Calculated properties

With r²SCAN, we obtain for orthorhombic rhodium diphosphide (RhP2) [Pnnm] an average Bader volume per Rh atom of 14.9 Å^3 and an average Bader volume per P atom of 15.4 Å^3.
Calculations on monoclinic NiSb2F8 [C2/c] with r2SCAN+U yield a CBM effective mass of 21.00 m₀.
With r²SCAN, we obtain for tetragonal Pt5InP [P4/mmm] a plasma frequency ω_p of 3.47 eV, an rms electron group velocity at E_F of 6.36 ×10⁵ m/s, a ρλ of 29.1 ×10⁻¹⁶ Ω m², a smallest principal plasma frequency of 3.24 eV, a largest principal value of ω_p of 3.90 eV and a ρ_0λ along the best axis of 22.3 ×10⁻¹⁶ Ω m².
With r2SCAN+U+rVV10, we obtain for monoclinic TlMn2SbCl8 [C2/m] an enthalpy of formation of -1.23 eV atom⁻¹.
With r2SCAN+U+rVV10 shifted to the HSE06 gap, we obtain for Na6NiBr6Cl2 [Fm-3m] a long-wavelength refractive index of 1.70, an electronic contribution to the dielectric constant of 2.91, a 589 nm refractive index of 1.74, an Abbe value of 31, a direct absorption onset at α = 1 μm⁻¹ of 4.05 eV and a computed absorption onset energy minus bandgap of 0.22 eV.
With r²SCAN, we obtain for orthorhombic NaEuTi2O6 [Pmn21] an average Bader volume per Na atom of 7.8 Å^3, an average Bader volume per Eu atom of 14.5 Å^3, an average Bader volume per Ti atom of 6.7 Å^3 and an average Bader volume per O atom of 12.7 Å^3.
Calculations on orthorhombic TlPd2F5 [Imma] with r²SCAN yield an electron effective mass m_e* along the b direction of 1.1 m₀, an electron m* (∥ c) of 1.6 m₀ and a m_e*[100] of 4.0 m₀.
With r²SCAN, we obtain for ZnCm6Si2S14 [P3] an effective DOS N_v (T = 300 K) of 3.8e+20 per cm³, an E(VB) − E(VB−1) in the spin channel of the valence-band maximum of 0.00 eV and an energy distance to the opposite-spin VBM of 0.02 eV.
Calculations on trigonal RbTlInCl6 [P312] with r2SCAN+rVV10 yield an EFG V_zz (In) of -0.60 ×10²¹ V/m², a quadrupole asymmetry parameter for indium of 0.01, a size of the In NMR quadrupolar coupling C_Q of 11.2 MHz, a highest zero-field quadrupole resonance frequency of the In nuclei of 1.86 MHz, an EFG V_zz (Cl) of -10.1 ×10²¹ V/m² and a quadrupole asymmetry parameter for chlorine of 0.85.
With r2SCAN+U, we obtain for triclinic Mn3OF5 [P-1] an average Bader volume per Mn atom of 9.3 Å^3, an average Bader volume per O atom of 14.3 Å^3 and an average Bader volume per F atom of 13.5 Å^3.
With r2SCAN+rVV10, we obtain for monoclinic Sc6Bi5Sb [C2/m] an average Bader volume per Sc atom of 12.6 Å^3, an average Bader volume per Bi atom of 40.5 Å^3 and an average Bader volume per Sb atom of 39.6 Å^3.
Calculations on hexagonal cobalt monotelluride (CoTe) [P63/mmc] with r²SCAN yield a number of electrons in occupied 3d states per Co atom of 7.9, an occupied Co 3d band center relative to the Fermi level of -2.06 eV, a number of electrons in occupied 5s states per Te atom of 1.8, an occupied Te 5s band center relative to the Fermi level of -12.31 eV, a number of electrons in occupied 5p states per Te atom of 4.4 and an occupied Te 5p band center relative to the Fermi level of -4.24 eV.
Calculations on rhombohedral Y2NiCoO6 [R-3] with r2SCAN+U yield an enthalpy of formation of -2.51 eV atom⁻¹.
Calculations on orthorhombic CaAuAl4 [Cmcm] with r²SCAN yield a plasma frequency ω_p of 4.65 eV, an rms electron group velocity at E_F of 7.77 ×10⁵ m/s, a ρλ of 19.2 ×10⁻¹⁶ Ω m², a smallest principal plasma frequency of 3.13 eV, a largest principal value of ω_p of 5.64 eV and a ρ_0λ along the best axis of 14.3 ×10⁻¹⁶ Ω m².
Calculations on ReTe2 [P-1] with GW (G0W0@r2SCAN) yield a computed direct gap E_g^dir of 1.37 eV, a Z(VBM) of 0.77, a renormalisation factor Z at the conduction-band minimum of 0.75, a computed E_gap with SO coupling of 0.94 eV and a computed lowest direct energy gap with spin–orbit effects of 1.30 eV.
Calculations on monoclinic La4GeBiSe2 [P2/m] with r2SCAN+rVV10 yield an absorptive part of the interband relative permittivity at 0.5 eV of 1.5, an absorptive part of the interband relative permittivity at 0.75 eV of 0.90, an absorptive part of the interband relative permittivity at 1 eV of 3.3, an absorptive part of the interband relative permittivity at 1.25 eV of 6.8, an absorptive part of the interband relative permittivity at 1.5 eV of 8.8 and an absorptive part of the interband relative permittivity at 2 eV of 6.7.